{"formula": "Ga2SeSi", "sg": "I-42d, No. 122", "xc": "DFT (PBEsol)", "ΔEf [eV per atom]": -0.23}